DFT results

Calculations on orthorhombic CaAg2GeO4 (space group I222) (lattice parameters set to SrAg2GeO4 values) with r²SCAN yield an average nearest-neighbor distance of 1.991 Å and an average distance from the Ca site to its 4 nearest neighbors of 2.547 Å. Calculations on trigonal Zr2TiS4Se2 (space group P3m1) (+3% [11-20] uniaxial strain, lateral dimensions fixed) with HSE06+D3 yield an average nearest-neighbor distance of 2.536 Å, a shortest bond length from Se to its first coordination sphere of 2.658 Å and a first-shell Se bond distance (max.) of 2.686 Å. With HSE06, we obtain for trigonal La3LuSc2O9 (space group P3m1) ((0001) in-plane biaxial strain of -3%, no out-of-plane cell relaxation) an average nearest-neighbor distance of 2.221 Å, a shortest bond length from Sc to its first coordination sphere of 2.027 Å and a first-shell Sc bond distance (max.) of 2.435 Å. Calculations on wurtzite CdSe (space group P63mc) (shear strain of +4.5% between the [11-20] and [0001] directions) with HSE06 yield an average nearest-neighbor distance of 2.655 Å, a shortest bond length from Cd to its first coordination sphere of 2.655 Å and a first-shell Cd bond distance (max.) of 2.666 Å. Calculations on double perovskite Ba2YSbO6 (space group Fm-3m) (+4.5% shear strain between [110] and [001]) with HSE06 yield an average nearest-neighbor distance of 2.194 Å, a shortest bond length from Y to its first coordination sphere of 2.220 Å and a first-shell Y bond distance (max.) of 2.221 Å. Calculations on FeAg3F7 (space group Cmmm) (+5.4% shear strain between [100] and [001]) with r²SCAN yield an average nearest-neighbor distance of 2.069 Å, a shortest bond length from Fe to its first coordination sphere of 1.919 Å and a first-shell Fe bond distance (max.) of 1.952 Å. With r²SCAN, we obtain for Cu (+3% [001] uniaxial strain, lateral dimensions fixed) an average nearest-neighbor distance of 2.532 Å, a shortest bond length from Cu to its first coordination sphere of 2.532 Å and a first-shell Cu bond distance (max.) of 2.570 Å. With PBEsol, we obtain for CeAg3As2 (space group P-3m1) (on the lattice of CeAg3Sb2) an average nearest-neighbor distance of 2.854 Å and an average distance from the As site to its 10 nearest neighbors of 3.073 Å.